Calculated properties

We ran r2SCAN on HSE06 geometries on W on Hf's site next to a vacancy of O in HfZrO4 (Pc) (polar orthorhombic phase, Hf and Zr in alternate (001) planes, charge +3, spin 1/2, on the O site with 2 Hf and 2 Zr at a mean 2.19 Å, about C1 symmetry, nucleus: O with 1 W at 1.95 Å, 2 Zr at 2.12 to 2.32 Å and 1 Hf at 2.64 Å, 1.95 Å from the atom with the most spin) and found that its quadrupole coupling eQVzz/h of ¹⁷O is 2.08 MHz and its net spin on the atom (in its Voronoi cell) is 0.055 electrons.
When Sr on Hf's site next to interstitial Cu in monoclinic HfO2 (P21/c) (charge 0, spin 1/2, about C1 symmetry, nucleus: O with 1 Cu at 1.93 Å and 3 Hf at 2.12 to 2.21 Å, 1.93 Å from the atom with the most spin) is calculated with PBEsol on HSE06 geometries (remark: the sign means little, as η is near 1), the quadrupole coupling eQVzz/h of ¹⁷O is -3.51 MHz.
We ran r2SCAN on HSE06 geometries on the Ca-Hf pair (Ca_Al–Hf_Al) in sapphire (aluminum(III) oxide) (charge -1, spin 1/2, about C3 symmetry, nucleus: O with 3 Al at 1.83 to 1.97 Å and 1 Hf at 2.06 Å, 2.06 Å from the atom with the most spin, mean of 3 alike) and found that its quadrupole coupling eQVzz/h of ¹⁷O is 2.58 MHz and its net spin on the atom (in its Voronoi cell) is 0.041 electrons.
We ran r2SCAN on HSE06 geometries on Pt at the Zr position (Pt_Zr) in monoclinic zirconium(IV) oxide (P2_1/c) (charge -1, spin 1/2, about C1 symmetry, nucleus: O with 3 Zr at 2.08 to 2.19 Å and 1 Pt at 2.29 Å, 2.29 Å from the atom with the most spin) (remark: this charge is never the stable one) and found that its quadrupole coupling eQVzz/h of ¹⁷O is -2.55 MHz and its net spin on the atom (in its Voronoi cell) is 0.114 electrons.